1. KCuSe (space group P63/mmc), P(Se), 1 of 8 replaced: DFT-r2SCAN unit cell dimension a 4.118 angstrom, c-axis lattice parameter 9.789 angstrom, ⟨d⟩ from the doped site to its 3 NNs 2.229 angstrom, relative change in volume per atom -0.451 %